Simulation summary

| Crystal | Case | Theory | Remark | BE(Zr 3d5/2) relative to E_vac of the surface prior to adsorption (single-line experimental calibration) [eV] |
|---|---|---|---|---|
| pristine monoclinic ZrO2(-111) | surface Zr atom (bonded to 6 O and H; 0.9 Å below the adsorbate-free surface's top heavy atom) beside intact adsorbed SiHCl3, coverage 0.75 per nm² | PBEsol ΔSCF on r2SCAN+rVV10 geometries | its lab check passed, but had no case like this; its calibration, in a metal, may not carry over; at best metastable, as a reacted form is lower; less sure for a transition metal in a compound | 186.13 |